Calculated properties

the reaction cyclo[C(C(C)(CH2))CH(O)CC(C)CHCH]* → CH2C(C)CCHCHC(C)CCHO* on Ru(0001) by rev-vdW-DF2 (remark: not checked against measurements) -> reaction energy with each species adsorbed separately -0.55 eV